[r²SCAN] Sn3Ge5 [P-4m2], -1.5% biaxial strain in the (110) plane: near-Fermi-level density of states (DOS, window half-width ≈ 0.2 eV) = 0.027 states/eV per atom, E_strain = 4.024 meV/atom, ⟨σ_∥⟩ (tension positive) = -1.614 GPa
[PBEsol] Zr₂AlC [R3̄m]: near-Fermi-level density of states (DOS, window half-width ≈ 0.2 eV) = 0.365 states/eV per atom, average electron speed at the Fermi level = 4.417 10⁵ m/s